Calculated properties

PBE0@PBE predicts that 1T-stannic sulfide (+1% (0001) biaxial strain) has a calculated band gap of 2.61 eV. In the lab, unstrained SnS2 (P-3m1) shows a band gap of 2.17 eV.